## Na3Cu2FeO6 (space group C2/m)
Boltzmann equation in the hybrid HSE06 results
remark: without scattering by spins
κ_L anisotropy (max/min) at 300 K from the HSE06 phonon BTE: 2.17
κ_L along the lowest-κ direction at 300 K (HSE06, BTE): 7.06 W m-1 K-1
average lattice thermal conductivity at 300 K from the Boltzmann transport equation (HSE06): 11.91 W m-1 K-1
κ_l,avg (HSE06, T = 300 K, grain size 50 nm): 7.4 W m-1 K-1

## Al₂CTi₆ (space group P3̄m1, no. 164)
r2SCAN results
remark: the magnetic order is undecided
net magnetic moment μ: 0.00 μ_B/atom

## LuO₃Ti (space group Pnma, no. 62)
r²SCAN+U results
V/N: 11.3 Å3/atom

## Mg₄SSe₂Te (space group P4̄m2, no. 115)
r2SCAN results
formation energy from the elements: -1.39 eV/atom

## AlCrFe₂ (space group F4̄3m, no. 216)
r2SCAN results
site magnetic moment (max.): 2.85 μB
magnetisation μ_0M: 0.40 T
absolute value of the spin polarization at E_F: 31 %
energy change from FM to the most stable non-FM ordering: -103 meV per magnetic atom
lab value: AlCrFe2 (L2_1, Fm-3m): saturation moment per atom 0.417 μB

## SrZn2Sb2 (space group P-3m1)
PBEsol results
net magnetic moment μ: 0.00 μ_B/atom

## rocksalt LuN
r2SCAN results
bulk modulus B: 186 GPa

## AgO₂Y (space group P6₃/mmc, no. 194)
r2SCAN results
V/N: 16.5 Å3/atom

## Ba₂Bi₃In₂ (space group C2/m, no. 12)
r2SCAN results
formation energy from the elements: -0.70 eV/atom

## PdTh₂ (space group I4/mcm, no. 140)
r2SCAN results
formation energy from the elements: -0.51 eV/atom

## Fe₄Ti₅V (space group R3̄m, no. 166), (0001)-oriented surface
r2SCAN results
specific surface energy: 2.38 J/m²

## As₄GeSiZn₂ (space group I4̄, no. 82)
r2SCAN results
bulk modulus B: 73 GPa

## AsBeLi (space group P4/nmm, no. 129)
G₀W₀@r²SCAN (with r²SCAN's spin-orbit coupling added) results
calculated G0W0+SOC direct band gap: 2.25 eV
calculated G₀W₀+SOC gap difference E_g(direct) − E_g(fundamental): 0.26 eV

## Ta₃W (space group Immm, no. 71), (011)-oriented surface
r2SCAN results
specific surface energy: 3.03 J/m²

## FeGaMgO₄ (space group P4₁22, no. 91)
r²SCAN, with HSE06's ε∞ results
highest zone-centre vibrational frequency including the LO shift: 744 cm⁻¹

## Li₅PdZn (space group R3m, no. 160)
r²SCAN, from the Fermi surface results
average plasma frequency: 5.69 eV

## C₃N₃RhSr₃ (space group P6₃/m, no. 176)
r2SCAN results
κ_L along a at 300 K (BTE, r2SCAN): 1.41 W m-1 K-1
κ_ph(300 K) parallel to b from the Peierls–Boltzmann equation at the r²SCAN level: 1.41 W m-1 K-1
lattice thermal conductivity along [001] at 300 K obtained by solving the BTE with r2SCAN force constants: 2.49 W m-1 K-1
κ-weighted median phonon MFP (r2SCAN, BTE, 300 K): 21.9 nm
κ_L (avg., isotopically pure, 300 K, r2SCAN-BTE): 1.77 W m-1 K-1
four-phonon contribution to the total scattering rate of heat-carrying phonons at 300 K (BTE, r2SCAN): 30.0 %

## AgLaOTe (space group P4/nmm, no. 129)
r2SCAN results
κ_L along a at 300 K (BTE, r2SCAN): 1.72 W m-1 K-1
κ_ph(300 K) parallel to b from the Peierls–Boltzmann equation at the r²SCAN level: 1.72 W m-1 K-1
lattice thermal conductivity along [001] at 300 K obtained by solving the BTE with r2SCAN force constants: 0.67 W m-1 K-1
κ-weighted median phonon MFP (r2SCAN, BTE, 300 K): 3.2 nm
κ_L (avg., isotopically pure, 300 K, r2SCAN-BTE): 1.37 W m-1 K-1
four-phonon contribution to the total scattering rate of heat-carrying phonons at 300 K (r2SCAN): 13.49 %

## N₅Ta₄ (space group I4/m, no. 87)
Ziman's formula (on r²SCAN's electron-phonon coupling, with PBEsol's spin-orbit correction) results
phonon-limited (1/ρ)(dρ/dT) at T = 300 K: 0.360 % per K

## CdGeRb₂Te₄ (space group I4̄2m, no. 121)
r²SCAN+rVV10 results
modulus of rigidity: 12 GPa
Young's modulus: 29 GPa

## Heusler GaMnRu₂
r2SCAN results
formation energy from the elements: -0.34 eV/atom

## CaMnSb₂ (space group P4/nmm, no. 129), (001)-oriented surface
r2SCAN results
specific surface energy: 0.77 J/m²

## Ga2AlAsSe3 (space group Cm), (20-1) surface
r2SCAN results
specific surface energy: 0.52 J/m²

## Ag₂GeTe₄Zn (space group I4̄, no. 82), temperature: 600, bands: hse06, carriers: holes, doping: 19
strained cells' levels (r²SCAN, without spin-orbit coupling) results
deformation potential E_def of the valence band: 2.9 eV